compound & space group & method & electron density of states mass [m_e] & effective density of conduction states at 300 K [per cm³] & distance to the next conduction band [eV] & hole mass [m_e] & hole density of states mass [m_e] & effective density of valence states at 300 K [per cm³] \\
\hline
BaHf(BO$_{3}$)$_{2}$ & R$\bar{3}$c & r²SCAN & 1.4 & 4.3e+19 & 0.03 & 3.5 & 3.9 & 1.9e+20 \\
Lu$_{2}$(CN$_{2}$)$_{3}$ & R$\bar{3}$c & r²SCAN & 6.5 & 4.1e+20 & 0.01 & 2.1 & 7.8 & 5.5e+20 \\